Formula, Symmetry, Case, Functional, Remark, Result
BaPdZnAl, R3m, -, r2SCAN+SOC, -, density of states within about 0.4 eV of the Fermi energy 0.661 states/eV per atom
YAlGe, I4/mmm, "substitutional Hf impurity at the Y site, substitution level 1/10", HISS, -, density of states within about 0.4 eV of the Fermi energy 0.331 states/eV per atom
Hf2Nb2CN2, C2, "B substituting for C, 1 in 5", OFR2, -, density of states within about 0.4 eV of the Fermi energy 0.438 states/eV per atom
Mo2P3, Amm2, -, OFR2, -, density of states within about 0.4 eV of the Fermi energy 0.221 states/eV per atom
CuAg3Pb2Te6, P1, -, PBEsol, -, density of states within about 0.4 eV of the Fermi energy 0.498 states/eV per atom; excess enthalpy over a mechanical mixture of Imm2 Cu2PbTe3 and Imm2 Ag2PbTe3 -0.031 meV/atom
MoIr6Rh, P-6m2, "neutral B interstitial, supercell size: 24 atoms", PBEsol, -, density of states within about 0.4 eV of the Fermi energy 0.957 states/eV per atom
Ga3B5N4As4, Cm, -, PBEsol, doubtful, density of states within about 0.4 eV of the Fermi energy 0.117 states/eV per atom
YRh2Sn, P63/mmc, -, HSE12, -, density of states within about 0.4 eV of the Fermi energy 0.446 states/eV per atom
Pt2PdZn4, I4/mmm, -, HSE06, -, density of states within about 0.4 eV of the Fermi energy 0.208 states/eV per atom
In5Ga3Te8, I4/mmm, "neutral In vacancy (site 1 of 2), supercell size: 32 atoms", r2SCAN, -, density of states within about 0.4 eV of the Fermi energy 0.369 states/eV per atom
ScGeSe, P4/nmm, "substitutional Y impurity at the Sc site, 25% Y doping", r2SCAN, -, density of states within about 0.4 eV of the Fermi energy 0.364 states/eV per atom
Ru11Rh3, P3m1, -, HSE03, -, density of states within about 0.4 eV of the Fermi energy 0.762 states/eV per atom
Sc3ZnO, P63/m, -, r2SCAN, -, density of states within about 0.4 eV of the Fermi energy 0.778 states/eV per atom
TiNb5Al2C4, P3m1, -, PBEsol, -, density of states within about 0.4 eV of the Fermi energy 0.316 states/eV per atom
Mg2ZrPt3, P4/mmm, -, WC, -, density of states within about 0.4 eV of the Fermi energy 0.491 states/eV per atom
Sc5TiAs6, C2/m, "neutral As self-interstitial, supercell size: 36 atoms", HSE03, -, density of states within about 0.4 eV of the Fermi energy 0.287 states/eV per atom